Calculations on HfRh4Zn2Al in P4/mmm with DFT (r2SCAN) yield a reflectivity for light of wavelength 450 nm of 48 %, a reflectivity for light of wavelength 550 nm of 51 %, a reflectivity for light of wavelength 633 nm of 48 % and a reflectivity for light of wavelength 650 nm of 48 %.